[Pb(NH3)2(OH)(H2O)2]⁺ dissolved in water, square pyramidal, singlet | ωB97M-V/SMD//B3LYP-D4 with 12 explicit outer waters | total IAO charge on the outer water molecules: 0.01 e
[Cu(H2PO2)(H2O)5]⁺ dissolved in water, octahedral, doublet, ligand bound by 1 O; ligand, in any protonation state: hypophosphite | ωB97M-V/SMD//B3LYP-D4 with 12 explicit outer waters | total IAO charge on the outer water molecules: 0.30 e
[Pd(NH2OH)(OH)(H2O)2]⁺ dissolved in water, square planar, singlet, ligand bound by 1 amine N, protonated at O on N; ligand, in any protonation state: hydroxylamine | ωB97M-V/SMD//B3LYP-D4 with 12 explicit outer waters | total IAO charge on the outer water molecules: 0.29 e
[Al(C4H4O4)(H2O)5]⁺ dissolved in water, octahedral, singlet, ligand bound by 1 carboxyl O; ligand, in any protonation state: succinate | ωB97M-V/SMD//B3LYP-D4 with 12 explicit outer waters | total IAO charge on the outer water molecules: 0.38 e
[TiF3(H2O)3]⁺ dissolved in water, geometry: octahedral, multiplicity: 1 | ωB97M-V/SMD//B3LYP-D4 with 12 explicit outer waters | total IAO charge on the outer water molecules: 0.53 e
aqueous [NbOCl2(OH)(H2O)2], octahedral, singlet | ωB97M-V/SMD//B3LYP-D4 with 12 explicit outer waters | total IAO charge on the outer water molecules: 0.29 e
aqueous [Ge(HO2)2(OH)4]²⁻, octahedral, singlet, ligand bound by 2 O, protonated at O ×2; ligand, in any protonation state: peroxide | ωB97M-V/SMD//B3LYP-D4 with 12 explicit outer waters | total IAO charge on the outer water molecules: -0.67 e
dication [Al(C3H6NO3)(H2O)4]²⁺ in water, octahedral, singlet, ligand bound by 1 amine N and 1 carboxyl O, protonated at alcohol O; ligand, in any protonation state: L-serinate | ωB97M-V/SMD//B3LYP-D4 with 12 explicit outer waters | total IAO charge on the outer water molecules: 0.67 e
aqueous [AuCl(H2O)], linear, singlet | ωB97M-V/SMD//B3LYP-D4 with 12 explicit outer waters | total IAO charge on the outer water molecules: 0.12 e
dication [Zr(C3H3O4)(OH)(H2O)5]²⁺ in water, dodecahedral, singlet, ligand bound by 2 carboxyl O, protonated at carboxyl O; ligand, in any protonation state: malonate | ωB97M-V/SMD//B3LYP-D4 with 12 explicit outer waters | total IAO charge on the outer water molecules: 0.60 e
dication [HfF2(H2O)6]²⁺ in water, snub disphenoid, spin singlet | ωB97M-V/SMD//B3LYP-D4 with 12 explicit outer waters | total IAO charge on the outer water molecules: 0.78 e
[Cd(SO4)(H2O)5] in water, octahedral, singlet, ligand bound by 1 sulfuryl O; ligand, in any protonation state: sulfate | ωB97M-V/SMD//B3LYP-D4 with 12 explicit outer waters | total IAO charge on the outer water molecules: 0.09 e
aqueous [Ti(C6H7O7)(OH)(H2O)3]²⁺, octahedral, singlet, ligand bound by 1 alcohol O and 1 carboxyl O, protonated at carboxyl O ×3; ligand, in any protonation state: citrate | ωB97M-V/SMD//B3LYP-D4 with 12 explicit outer waters | total IAO charge on the outer water molecules: 0.89 e
[Fe(H3SiO4)2(H2O)4]⁺ dissolved in water, octahedral, sextet, ligand bound by 2 O, protonated at O ×6; ligand, in any protonation state: silicate | ωB97M-V/SMD//B3LYP-D4 with 12 explicit outer waters | total IAO charge on the outer water molecules: 0.57 e
aqueous [CrCl(OH)3(H2O)2]⁻ ion, octahedral coordination, spin quartet | ωB97M-V/SMD//B3LYP-D4 with 12 explicit outer waters | total IAO charge on the outer water molecules: -0.38 e
[Ta(C10H12N2O8)(OH)(H2O)] in water, square antiprismatic, singlet, ligand bound by 2 amine N and 4 carboxyl O; ligand, in any protonation state: ethylenediaminetetraacetate | ωB97M-V/SMD//B3LYP-D4 with 12 explicit outer waters | total IAO charge on the outer water molecules: -0.06 e
aqueous [MnF3(H2O)3]⁻ ion, octahedral sextet, five unpaired electrons | ωB97M-V/SMD//B3LYP-D4 with 12 explicit outer waters | total IAO charge on the outer water molecules: -0.22 e
[Zr(C2F3O2)(OH)3(H2O)2] in water, octahedral, singlet, ligand bound by 1 carboxyl O; ligand, in any protonation state: trifluoroacetate | ωB97M-V/SMD//B3LYP-D4 with 12 explicit outer waters | total IAO charge on the outer water molecules: 0.09 e
dication [YCl(H2O)7]²⁺ in water, snub disphenoid, spin singlet | ωB97M-V/SMD//B3LYP-D4 with 12 explicit outer waters (remark: a species may have a lower form) | total IAO charge on the outer water molecules: 0.60 e
dication [Al(C2HO4)(H2O)4]²⁺ in water, octahedral, singlet, ligand bound by 2 carboxyl O, protonated at carboxyl O; ligand, in any protonation state: oxalate | ωB97M-V/SMD//B3LYP-D4 with 12 explicit outer waters | total IAO charge on the outer water molecules: 0.85 e
aqueous [FeCl(H2O)5]⁺, octahedral, quintet | ωB97M-V/SMD//B3LYP-D4 with 12 explicit outer waters | total IAO charge on the outer water molecules: 0.32 e
[Hf(C3H4O3)(OH)2(H2O)3] in water, pentagonal bipyramidal, singlet, ligand bound by 1 alcohol O and 1 carboxyl O; ligand, in any protonation state: L-lactate | ωB97M-V/SMD//B3LYP-D4 with 12 explicit outer waters | total IAO charge on the outer water molecules: -0.05 e
[MnF(H2O)5]⁺ dissolved in water, octahedral sextet, five unpaired electrons | ωB97M-V/SMD//B3LYP-D4 with 12 explicit outer waters | total IAO charge on the outer water molecules: 0.30 e
aqueous [RuF4(OH)2]²⁻, octahedral, triplet | ωB97M-V/SMD//B3LYP-D4 with 12 explicit outer waters | total IAO charge on the outer water molecules: -0.52 e